According to r2SCAN meta-GGA, C [Fd-3m] (in tension along [221], other stresses relaxed) has a transverse strain ε_[1-10] under an applied tensile strain of 13.8% of -0.4 %, a transverse strain ε_[1-10] under an applied tensile strain of 14.4% of -0.4 % and a transverse strain ε_[1-10] under an applied tensile strain of 15% of -0.5 %.
At the r2SCAN meta-GGA level, Al [Fm-3m] (under a constant hydrostatic pressure of 4 GPa, in tension along [100], other stresses relaxed, stress and strain counted from the hydrostatic state) (remark: past the first instability in r2SCAN) shows a lateral strain ε_lat normal to the plane containing the load axis and [010] at 35% longitudinal tensile strain of -4.8 %, a lateral strain ε_lat normal to the plane containing the load axis and [010] at 37.5% longitudinal tensile strain of -4.9 % and a lateral strain ε_lat normal to the plane containing the load axis and [010] at 40% longitudinal tensile strain of -5.1 %.
According to r2SCAN meta-GGA, Ge [Fd-3m] (under [110] uniaxial tensile stress) has a transverse strain ε_[001] under an applied tensile strain of 30% of -18.8 %.
At the r2SCAN meta-GGA level, Si [Fd-3m] (under a constant hydrostatic tension of 2 GPa, in tension along [100], other stresses relaxed, stress and strain counted from the hydrostatic state) shows a lateral strain ε_lat normal to the plane containing the load axis and [010] at 30% longitudinal tensile strain of -3.9 % and a lateral strain ε_lat normal to the plane containing the load axis and [010] at 32.5% longitudinal tensile strain of -5.1 %.
According to r2SCAN meta-GGA, Ta [Im-3m] ([100] compression with full transverse and shear relaxation) has a lateral strain ε_lat normal to the plane containing the load axis and [010] at 6.2% longitudinal compressive strain of 2.9 %, a lateral strain ε_lat normal to the plane containing the load axis and [010] at 6.5% longitudinal compressive strain of 3.0 %, a lateral strain ε_lat normal to the plane containing the load axis and [010] at 7% longitudinal compressive strain of 3.4 %, a lateral strain ε_lat normal to the plane containing the load axis and [010] at 8% longitudinal compressive strain of 3.9 % and a lateral strain ε_lat normal to the plane containing the load axis and [010] at 10% longitudinal compressive strain of 5.1 %.
At the DFT (PBEsol) level, Co [P63/mmc] (in compression along [10-10], other stresses relaxed) shows a lateral strain ε_lat normal to the plane containing the load axis and [-12-10] at 9% longitudinal compressive strain of -0.1 %, a lateral strain ε_lat normal to the plane containing the load axis and [-12-10] at 9.2% longitudinal compressive strain of -0.3 %, a lateral strain ε_lat normal to the plane containing the load axis and [-12-10] at 9.5% longitudinal compressive strain of -0.5 % and a lateral strain ε_lat normal to the plane containing the load axis and [-12-10] at 10% longitudinal compressive strain of -2.0 %.
At the r2SCAN meta-GGA level, GaN [P6₃mc] (hexagonal wurtzite, tensile loading parallel to [10-10], cell otherwise free to deform) shows a lateral strain ε_lat normal to the plane containing the load axis and [-12-10] at 1% longitudinal tensile strain of -0.2 %, a lateral strain ε_lat normal to the plane containing the load axis and [-12-10] at 2.5% longitudinal tensile strain of -0.4 %, a lateral strain ε_lat normal to the plane containing the load axis and [-12-10] at 5% longitudinal tensile strain of -0.9 %, a lateral strain ε_lat normal to the plane containing the load axis and [-12-10] at 7.5% longitudinal tensile strain of -1.4 %, a lateral strain ε_lat normal to the plane containing the load axis and [-12-10] at 10% longitudinal tensile strain of -1.9 % and a lateral strain ε_lat normal to the plane containing the load axis and [-12-10] at 12.5% longitudinal tensile strain of -2.4 %.
According to r2SCAN meta-GGA, CaF₂ [Fm-3m] (cubic fluorite phase, [100] tensile loading, zero lateral and shear stresses) has a lateral strain ε_lat normal to the plane containing the load axis and [010] at 1% longitudinal tensile strain of -0.2 %, a lateral strain ε_lat normal to the plane containing the load axis and [010] at 2.5% longitudinal tensile strain of -0.5 %, a lateral strain ε_lat normal to the plane containing the load axis and [010] at 5% longitudinal tensile strain of -1.0 %, a lateral strain ε_lat normal to the plane containing the load axis and [010] at 7.5% longitudinal tensile strain of -1.4 % and a lateral strain ε_lat normal to the plane containing the load axis and [010] at 10% longitudinal tensile strain of -1.8 %.